MS0 predicts that CaZnHf2O6 [Imm2] has a calculated lowest direct bandgap of 3.921 eV.
SevenNet-l3i5 (machine-learned potential) predicts that TiCo2Pt [P4/mmm] ((001) plane strained biaxially by -2.25%) (remark: without LO-TO splitting) has an ω_max(Γ) of 241 1/cm.
r2SCAN+D3(BJ) predicts that H [I4/mmm] (at 1 GPa) (remark: doubtful: two programs disagree under rVV10) has an atomic volume of 9 A^3/atom.
HSE06 hybrid DFT predicts that ordered Sn0.9Si0.1 [R3m] has a formation enthalpy of 0.1 eV atom⁻¹.
OFR2 gives cubic double perovskite Sr2AlTaO6 a formation enthalpy of -3.2 eV atom⁻¹.
EAM (force field) predicts that Ti2MoCu [P4/mmm] (remark: doubtful: it relaxed to a cell whose proportions differ from the given one's by over 8%) has a B_0 of 134 GPa.
r2SCAN+D3(BJ) gives BTeF [P3m1] a volumetric mass density of 4.438 g/cc, an avg. NN distance r_NN of 1.676 Å, a unit-cell parameter a of 3.608 Å and a mean distance d_avg of the 3 nearest atoms from the Te site of 2.319 Å.
HSE06 hybrid DFT predicts that AuAlS2 [I-42d] has a volumetric mass density of 5.721 g/cc, an avg. NN distance r_NN of 2.329 Å, a unit-cell parameter a of 5.622 Å, a c-axis lattice parameter of 10.58 Å and a mean distance d_avg of the 4 nearest atoms from the S site of 2.394 Å.
vdW-DF-C09 predicts that TeSe2 [R-3m] ((0001) plane strained biaxially by +3%) has an atomic volume of 28 A^3/atom.
r2SCAN+D4 gives SiO2 [P6322] (applied [11-20]–[1-100] shear of +3.38%) an energy difference ΔE with respect to the unstrained lattice of 0.555 meV atom⁻¹ and a shearing stress (τ) of 1.025 GPa.
GFN1-xTB (tight binding) predicts that CaZnGa4O8 [F-43m] has a θ_D from the mean sound velocity of 375.5 K.
r2SCAN+SOC gives CaIn2PbI3Br3 [P1] a reciprocal of the direction-averaged inverse hole effective mass of 1.105 m0.
r2SCAN meta-GGA gives YAgSSe [Cmm2] a static k value of 17.
optB86b-vdW gives BaNiRhGe2 [I-4m2] an atomic volume of 21 A^3/atom.
DFT (PBEsol) predicts that ScGa2N3 [Imm2] has a CBM effective mass of 0.30 m0.
SCAN gives YHfAg4 [Cmmm] an atomic volume of 19 A^3/atom.
B3PW91 gives KTlBa2Br6 [R3] (fixed KTlPb2Br6 cell) a calculated E_g of 5.6 eV.
r2SCAN+rVV10 predicts that Cd2Mg3S3Se2 [Imm2] has an atomic volume of 25 A^3/atom.
rVV10 gives CeOHI [R-3m] an atomic volume of 19 A^3/atom.
N12 predicts that YCuZnAl2 [I4mm] has an atomic volume of 17 A^3/atom.
DFT-LDA gives Si3C [R3m] (under 7.5 GPa) an average DOS within approximately ±0.2 eV of the Fermi level of 0.230 states/eV per atom and a Fermi-surface average of v_F of 8.935 10⁵ m/s.
SevenNet-l3i5 (machine-learned potential) predicts that Zr3TaC [Pm-3m] (fixed Ti3TaC cell) has a lowest optical-branch frequency at the BZ center (negative for an imaginary mode) of 135.9 1/cm.
MACE-MPA-0 (machine-learned potential) predicts that Si7C [Pm] has an atomic volume of 18 A^3/atom.
HSEsol predicts that Mg6ZnGa [I4/mmm] has a calculated E_g of 0.0 eV.
r2SCAN meta-GGA gives ZrIr2Zn [P4/mmm] (+1.5% biaxial strain in the (110) plane, other dimensions held) an average DOS within approximately ±0.2 eV of the Fermi level of 0.227 states/eV per atom, a Fermi-surface average of v_F of 5.927 10⁵ m/s, an energy difference ΔE with respect to the unstrained lattice of 10.83 meV atom⁻¹ and a direction-averaged in-plane stress σ_ip (positive for tension) of 7.234 GPa.
r2SCAN+D3(BJ) gives Hf3SSe4Te [P3m1] (+1% strain along [11-20], no Poisson relaxation) a calculated E_g of 0.0 eV.
BEEF-vdW predicts that CoGaAl2 [Cmcm] has an average DOS within approximately ±0.2 eV of the Fermi level of 0.398 states/eV per atom.
vdW-DF3-opt2 gives ordered Na0.5K0.5Cl [R-3m] a calculated E_g of 5.0 eV.
DFT (PBEsol) predicts that Cs2POF5 [I4mm] has a calculated lowest direct bandgap of 4.718 eV.
r2SCAN+D3(BJ)-ATM predicts that RbPtO6Cl [P312] (remark: doubtful) has a reciprocal of the direction-averaged inverse hole effective mass of 6.522 m0.
HSE06 hybrid DFT gives Ag2GaBS4 [I-4] a calculated E_g of 2.8 eV.
r2SCAN meta-GGA gives Sr2Ca2Bi2S [I4/mmm] (-1.5% [001] uniaxial strain) (remark: without LO-TO splitting) an ω_max(Γ) of 388 1/cm.